First-principles data

Formula	Case	Theory	Remark	Result
bare Ru(0001)	reaction MoO2Cl2 → MoO2Cl2* (between the inhibitors) at a full inhibitor layer of ethanol (bound by EtOH → C2H5O* + ½ H2; 5.7 per nm²), less one molecule per cell,, 1.57 nm² cell	optB88-vdW//r2SCAN+rVV10	not checked against measurements; the inhibitors move aside, over an unknown barrier	adsorbed-product state energy with respect to the isolated reactants -2.12 eV
dissociation of adsorbed N2H4 into 2 adsorbed NH2 on Mo(110) at a Br precoverage of 6.2 nm⁻²	simulation cell of 1.12 nm² in the surface plane	RPBE//rev-vdW-DF2	not checked against measurements	reaction energy with each species adsorbed separately -2.48 eV